Calculated properties

Task: estimate the rev-vdW-DF2//r2SCAN+rVV10 result for the reaction OH* + AcOH → OAc* + H2O (surface group's replacement) on hexagonal wurtzite ZnO(0001) surface hydroxylated with 5.6 bridge-bonded OH per nm² (A = 1.08 nm² per surface cell) (remark: not checked against measurements; no saddle was found; the polar slab has an unscreened field; the product isn't quite the equation's).
Answer: overall barrier height, largest energy difference between any state and a later, higher one, counting desorption 1.08 eV

Q: What does transition-state theory on HSE06-D3(BJ)//r2SCAN+rVV10 give for the reaction H(g) + NH2* → NH* + H2(g) (abstraction by a radical) at a surface C atom on (110) surface of diamond covered with hydrogen except at the reaction site (next to an H-covered C atom, in-plane cell area 1.07 nm²) (remark: r2SCAN+rVV10 missed its lab check on barriers)?
A: The log10(rate/s⁻¹) per free site from the gas at 1 Torr, 700 °C is 4.0, the log10(rate/s⁻¹) per free site from the gas at 1 Torr, 900 °C is 4.1 and the log10(rate/s⁻¹) per free site from the gas at 1 Torr, 1100 °C is 4.1.

Q: What does DFT-r2SCAN give for a Zn atom (bonded to 5 O at 1.98 to 2.31 Å) in amorphous Ga-Zn oxide (Ga:Zn = 1:5) (defect-free, quenched sample 5) (remark: such values missed their lab check; a learned potential made the glass)?
A: The ⁶⁷Zn quadrupolar coupling constant C_Q is -12.5 MHz and the quadrupolar asymmetry is 0.22.

Task: estimate the optB88-vdW//rev-vdW-DF2 result for CH3C(CH2)N adsorbed on η2-CuAl(001) terminated by Al and Cu (axes b < c < a) (remark: the same calculation in rev-vdW-DF2 missed its lab check).
Answer: formation energy taking CH4(g), NH3(g) and H2(g) as reference states 1.53 eV

Q: What does ωB97M-V/SMD//B3LYP-D4 give for Si–N bond scission by NH4⁺/HF2⁻ in water for the Si(NH2)3-N(SiH3)2 cluster model of silicon nitride (3 extra explicit H2O, [preassociated etchant] = 1 M, associative mechanism) (remark: this method missed its lab check)?
A: The TS2 free energy referenced to the free reactants (H-transfer step, T = 25 °C) is -13.0 kJ mol⁻¹ and the Gibbs energy ΔG of transition state 3 (silicon–fluorine bond formation) at 25 °C with respect to the reactants at infinite separation is -11.5 kJ mol⁻¹.

Q: What does PBE0-D3(BJ)/SMD//B3LYP-D4 give for the aqueous cleavage of the Si-O bond of Si(OH)3-OB(OH)3⁻ (a cluster model of borosilicate glass) by HO2⁻ (keeping its O-O bond) (3 further explicit waters, etchant at 1 mol/L, an alternative to the lowest path found, associative path) (remark: this method missed its lab check; continuum solvation is poor at so high a charge)?
A: The activation free energy at 25 °C (largest rise from the reactants or any earlier minimum) is 72.4 kJ mol⁻¹.

Task: estimate the r2SCAN+rVV10//rev-vdW-DF2 result for the dissociation of adsorbed SiHF3 into adsorbed SiHF2 and F on the Co/Si-terminated CoSi2(110) surface (remark: not checked against measurements).
Answer: ΔE of reaction with adsorbates at infinite separation -0.59 eV

Task: estimate the RPBE result for interfacial diffusion of P at the Rh(111)/α-quartz SiO2(0001) coincidence interface with O termination (13:4 coincidence cell, rotation angle 13.9°, SiO2 strained by -1.5% and -1.5%) (remark: the same calculation in r2SCAN missed its lab check; an idealized interface).
Answer: energy of substitutional P above the most favourable P configuration there 0.19 eV and energy of the P_Rh–V_Rh pair relative to the most stable P state there 0.16 eV

Q: What does DFT-HSE06 give for an O atom (bonded to 2 Si at 1.61 to 1.63 Å with an angle of 147°; 2.6 Å into the amorphous SiO2 from the Si0.5Ge0.5/SiO2 interface at the channel's lower face) in a stack of HfO2/SiO2 bilayer on (001)-oriented Si0.5Ge0.5 epitaxially strained to the Si lattice (remark: one small model of the interface; the alloy is an ordered stand-in)?
A: The IAO partial charge on O in the ground state is -0.92 e.

Task: estimate the DD-PBE0 on HSE06 geometries result for an aluminum substitutional on silicon (AlSi) in zircon-type ZrSiO4 (charge 0, spin 1/2, about Cs symmetry, nucleus: O with 1 Al at 1.82 Å and 2 Zr at 2.22 to 2.36 Å, with the most spin) (remark: a lower, rearranged state exists).
Answer: ¹⁷O hyperfine coupling (Axx + Ayy + Azz)/3 -47.7 MHz, ¹⁷O anisotropic hfi parameter (A∥ − a)/2 -127 MHz, oxygen-17 quadrupole coupling constant (QCC) -14.8 MHz and site spin magnetisation (Voronoi-cell integration) 0.861 electrons

Task: estimate the DFT-HSE06 result for a hafnium–germanium defect pair (HfAl–GeAl) in wurtzite aluminium nitride (space group No. 186) (most stable geometry for each charge state) (remark: not checked against measurements).
Answer: formation energy change ΔE_form at the VBM for defect charge -2 and a -1.5% hydrostatic change in cell volume 352 meV, formation energy change ΔE_form at the VBM for defect charge -2 and a +1.5% hydrostatic change in cell volume -349 meV, change in defect formation energy at -2% biaxial strain in the (001) plane for charge state -2, with the Fermi level at the VBM 936 meV, change in defect formation energy at +2% biaxial strain in the (001) plane for charge state -2, with the Fermi level at the VBM -1018 meV, ΔE_form (-1% strain, uniaxial stress ∥ [100], q = -2, EF at VBM, most stable orientation) 164 meV and ΔE_form (+1% strain, uniaxial stress ∥ [100], q = -2, EF at VBM, most stable orientation) -195 meV

Task: estimate the DFT-PBEsol result for an ordered alloy with Ga on 1 of 16 W sites in W (wolfram) (space group No. 229) (uncharged W15Ga ordered cell, symmetry Pm-3m, pulled along [100] under uniaxial stress).
Answer: σ_true at 1% tensile strain 3.68 GPa, σ_true at 2.5% tensile strain 8.67 GPa, σ_true at 5% tensile strain 15.7 GPa, σ_true at 7.5% tensile strain 20.6 GPa, σ_true at 10% tensile strain 23.1 GPa and σ_true at 12.5% tensile strain 24.0 GPa